Calculated properties

Sm4Mg3Al in R-3m, (0001) surface by r2SCAN -> vacuum work function 3.10 eV
V2Rh5Si in Pbam, #55 by r2SCAN -> E_f -0.59 eV atom⁻¹
GdMoO5 in P2_1/c, #14 by r2SCAN (remark: the magnetic order is undecided) -> magnetization M 0.00 Bohr magnetons per atom
ZnAlSbTe in R3m, #160 by r²SCAN+rVV10 -> volume 28.7 A^3/atom